We ran GGA-PBEsol on Cr incorporated on the Ta sublattice in cubic double perovskite strontium aluminum tantalate (on 1 of 4 sublattice sites) and found that its total spin moment per cell is 1 μB and its largest local spin magnetic moment μ_spin is 0.882 μB.
We ran HSE06 on the (11-20) surface of KCuSe (P63/mmc) (4.1 Å film) and found that its calculated electronic band gap is 2.7 eV.
We ran r²SCAN on BaSr3S2H4 (#8) and found that its isotropic aggregate VS is 2.746 km s⁻¹ and its Debye temperature from elastic wave velocities is 321.6 K.
We ran HSE06 on the (3 1 1) surface of Cu3Sn (#221) (10.3 Å thick film) and found that its work function is 4.4 eV.